First-principles data

compound & symmetry & system & theory & total spin population on the Hf atoms [electrons] & total spin population on the In atoms [electrons] & total spin population on the Nb atoms [electrons] & total spin population on the O atoms [electrons] \\
\hline
monoclinic HfO2 & #14 & Nb_Hf-In_Hf associate, spin-1/2 center with charge -1 and roughly C1 symmetry & r2SCAN on HSE06 geometries & 0.05 & 0.01 & 0.75 & 0.20 \\